crystal, space group, theory, V/N [A^3/atom]
Mn3Co, P4/mmm, r²SCAN, 13